rev-vdW-DF2 run on the reaction Al(CH3CH(CH2)CH3)3Cl* → Al(CH3CH(CH2)CH3)3* + Cl* on Al-terminated D023-ZrAl3(110) (remark: a reactant or product has no intact minimum) finished: Al-Cl separation at the saddle point for the dissociating bond = 3.46 Å, absolute value of the transition-state imaginary frequency, frozen slab = 33 cm⁻¹, Q_ads^TS (Bader, net) = -0.97 e, zero-point energy contribution to the forward activation barrier = 0.00 eV